LiCaLuMg13Se15S [R3m], gap: own, wavelength: 850, thickness: 500 by r2SCAN with independent particles and r2SCAN's gap -> α(850 nm) 0.52 per μm, maximum theoretical power conversion efficiency (PCE) of a solar absorber layer 500 nm thick 0.0 %, IPA optical dielectric constant 6.01